formula & space group & case & functional & remark & result \\
\hline
one added water molecule (whole or as two hydroxyls) in amorphous Ga-Zn oxide (Ga:Zn = 2:1) & - & at a site beside a void where it rests at charge 0 as two hydroxyls, with O bonded to Ga at 1.87 Å, Zn at 2.06 Å, and O bonded to Ga at 1.88 Å, Zn at 2.05 Å, Fermi level at the conduction band minimum, against water vapour & DD-PBE0 & a learned potential made the glass; not checked against measurements, and a related check on crystals missed; without dispersion; one site in one model & charged-state formation energy (q = 0) -0.77 eV \\
interstitial N at the coincidence interface of C54 TiSi2(001) with Ta-terminated WC-type TaN(0001) & - & one solute per 1.38 nm² of interface, 7:19 surface-cell match, rotation angle 4.2°, TaN under -1.2% and -1.8% in-plane strain, a shortest, c longest & r2SCAN & this method missed its lab check; an idealized interface, with no sites tried inside the TaN; the host has moments that may be an artifact; the conductor would break within itself first & ΔW_sep per solute atom (Rice-Wang), solute on the TiSi2 fracture surface, negative for embrittlement -0.17 eV; change in Griffith work of interfacial separation due to the solute, per unit area, solute on the TiSi2 free surface after cleavage -0.02 J m⁻² \\
the aqueous cleavage of the Si-N bond of Si(OH)3-NHSiF3 (a cluster model of silicon nitride) by HF & - & 3 further explicit waters, etchant at 1 mol/L, an alternative to the lowest path found, associative path & r2SCAN-D4/SMD//B3LYP-D4 & this method missed its lab check; ωB97M-V's Si-N barriers are far below those from measured etch rates & free energy of activation ΔG_act (25 °C, max. rise from reactants or any prior minimum) 50.9 kJ mol⁻¹ \\
Ru(CO)3 adsorbed on Ru(0001) precovered with 12.6 O per nm² & - & 1.59 nm² cell & RPBE//rev-vdW-DF2 & the same calculation in rev-vdW-DF2 missed its lab check on clean surfaces & formation energy ΔE_f with respect to solid ruthenium and gaseous CH4, H2O and H2 6.33 eV \\
amorphous InGaZnO4 & - & In atom (bonded to 6 O; to 5 O without the defect; 3.39 Å from the defect) at interstitial H (charge +1; as a hydroxyl; nearest metals Ga at 2.4 Å, Zn at 2.5 Å, Zn at 2.7 Å, Zn at 2.8 Å and Ga at 2.9 Å) & HSE06 on r2SCAN geometries & such values missed their lab check, which had only other elements; a learned potential made the glass; includes a lasting rearrangement of the glass & ¹¹⁵In quadrupolar coupling constant C_Q 271 MHz \\
otherwise clean Si(001)-2×1 with one Sb atom in the nearest like top site not bonded to the site & - & reaction Cl* + H* → HCl(g) (recombinative desorption) at the two atoms of one dimer (Si-Cl and Si-H), lateral cell area of 2.36 nm² & r2SCAN+rVV10 & the saddle may be that of another motion & transition-state interatomic distance of the Cl–H bond made in the reaction 1.29 Å; d(Si–H) at the TS (bond cleaved) 3.69 Å; d(Si–Cl) at the TS (bond cleaved) 2.78 Å; minimum possible magnitude of the imaginary frequency at the saddle point 158 cm^-1 \\
amorphous SiO2 slab terminated with OH at an areal density of 4.1 nm⁻² & - & etch step (*O)2SiF2 + PF5(g) → (*O)SiF3 + *OPF4 (PF5 breaking the Si-O back bond; once the site has reacted with 1 HF), at the silicon atom that originally has 1.57 and 1.58 Å Si-F bonds and 1.59 and 1.61 Å Si-O bonds, losing the 1.59 Å bond, 1.45 nm² per cell & HSE06-D3(BJ)//r2SCAN+rVV10 & not checked against measurements; one patch of a glass that a learned potential made; one site of one small amorphous model; the surface is metastable, as it has a lower form & energy change on adsorption of the intact reactant (negative if bound) -0.53 eV; energy of reaction (infinitely separated reactants to product) -0.56 eV \\
the reaction TiH(NH2)Cl* → TiH(NH2)* + Cl* on N/Ti-terminated TiN(100) & - & - & RPBE//rev-vdW-DF2 & this method puts whole depositions too far uphill & reaction energy relative to isolated adsorbed species, without coadsorbate interactions 1.01 eV \\
orthorhombic Hf0.5Zr0.5O2(100)/amorphous Al2O3 stack & - & Al atom (bonded to 5 O at 1.80 to 1.93 Å; 0.8 Å into the amorphous Al2O3 from the interface) in a stack & HSE06 ΔSCF & atoms' shifts narrowly missed their lab check; one small model of the interface; the alloy is an ordered stand-in; the frozen core made Al's shifts 12% off in test molecules & aluminum 2p binding energy minus its average over the interior of the amorphous Al2O3 layer -0.03 eV \\
one Mn atom on unsupported monolayer h-BN with one missing N atom & - & - & HSE06+rVV10 on r2SCAN+rVV10 geometries & the same calculation in r2SCAN+rVV10 missed its lab check & E_sheet + E_free atom − E_sheet+atom at the most stable site 1.79 eV; energy at the most stable site relative to an adatom on the pristine sheet -1.61 eV \\
IrIn2 & #70 & r2SCAN-relaxed structure, a < b < c & HSE06 + Boltzmann transport with a constant relaxation time & the same calculation in r2SCAN missed its lab check on Hall coefficients for a constant mean free path & ordinary low-field Hall coefficient R_H for B ∥ a at 295 K (negative for electrons) -1.44 ×10⁻¹⁰ m³/C; ordinary Hall coefficient for B ∥ b and ω_cτ ≪ 1 at 295 K (R_H < 0 for electrons) 3.17 ×10⁻¹⁰ m³/C; ordinary part of the weak-field Hall coefficient at 295 K for H//c (R_H < 0 if electron-like) 1.73 ×10⁻¹⁰ m³/C; directional mean of the ordinary Hall coefficient for ω_cτ ≪ 1 at 295 K (R_H < 0 for electrons) 1.15 ×10⁻¹⁰ m³/C \\
dissociation of adsorbed SiCl2I into adsorbed SiCl2 and I on the Ni/Si-terminated NiSi(111) surface & - & - & r2SCAN+rVV10//rev-vdW-DF2 & not checked against measurements & reaction energy relative to isolated adsorbed species, without coadsorbate interactions -0.71 eV \\
reaction of adsorbed MoOF4 with adsorbed BH2 to form adsorbed MoOF3 and BH2F on Mo(110) & - & - & rev-vdW-DF2 & this method puts whole depositions too far uphill & reaction energy relative to isolated adsorbed species, without coadsorbate interactions -0.32 eV \\
AlN(0001) with every outermost Al atom capped, 75% by NH2 and 25% by NH3 & - & reaction N-H* + Mo(MeCp)(CO)2(NO) → N-Mo(CO)2(NO)* + MeCpH (Mo(MeCp)(CO)2(NO) = dicarbonyl(methylcyclopentadienyl)(nitrosyl)molybdenum), supercell area 1.00 nm², p_gas = 10 Pa & transition-state theory on rev-vdW-DF2//r2SCAN+rVV10 & this method missed its lab check on sticking probabilities; a higher saddle may lie on the way; the polar slab has an unscreened field; with estimated vibrations & log10 of the net turnover frequency in s⁻¹ at 150 °C, neglecting competing reactions -29.1; log10 of the net turnover frequency in s⁻¹ at 250 °C, neglecting competing reactions -23.7; log10 of the net turnover frequency in s⁻¹ at 350 °C, neglecting competing reactions -20.1; log10 of the net turnover frequency in s⁻¹ at 450 °C, neglecting competing reactions -17.4 \\
rutile TiO2 supercell (8 formula units) containing 1 oxygen vacancy and 2 La substituting for Ti & - & coherent (110) epitaxy on SnO2, most stable of the configurations tested, P1, ideal rutile setting with a ≤ b & LDA & the same calculation in r2SCAN+rVV10 missed its lab check; the rutile cell is probably only metastable; the rutile cell is partly reconstructed; functionals disagree on how polar it is; for one orientation of the dopants; r2SCAN+rVV10 missed a lab check of how strain shifts anatase's soft mode; undoped rutile TiO2 comes out much too soft & frequency of the soft mode polarized along a 109 cm^-1; soft-mode frequency (E ∥ b) 217 cm^-1; ω_soft (E ∥ c) 55 cm^-1; fraction of the a-axis ionic permittivity due to the soft mode 0.09; soft-mode dielectric strength normalised to the sum over all polar phonons (E ∥ b) 0.12; relative weight of the soft mode in the phonon part of the permittivity (E ∥ c) 0.26 \\
wurtzite GaN & - & gallium vacancy defect (Vac_Ga), charge 0, spin 3/2, about C3v symmetry, nucleus: Ga with 4 N at 1.91 to 1.97 Å, 1.91 Å from the atom with the most spin, mean of 3 alike & HSE06 & the isotropic part lacks core polarization & ⁶⁹Ga isotropic hyperfine coupling -27.3 MHz; ⁶⁹Ga anisotropic hyperfine parameter b (A∥ = a + 2b) 0.37 MHz \\